First-principles data

SiO2 on Si(110), Si atom (bonded to 4 O at 1.57 to 1.74 Å; 2.4 Å from the defect's centre; 2.1 Å into the amorphous SiO2 from the interface) at interstitial H (charge +1; 3.0 Å into the amorphous SiO2 from the interface) in a stack
functional: hybrid DFT (HSE06)
remark: one small model of the interface
intrinsic-atomic-orbital (IAO) charge of Si (ground state): 1.83 e

SiO2 on relaxed Si0.25Ge0.75(001), Si atom (bonded to 1 Si at 2.33 Å and 3 Ge at 2.41 to 2.42 Å; 2.4 Å into the Si0.25Ge0.75 from the interface) in a stack
functional: hybrid DFT (HSE06)
remark: one small model of the interface; the alloy is an ordered stand-in
intrinsic-atomic-orbital (IAO) charge of Si (ground state): 0.01 e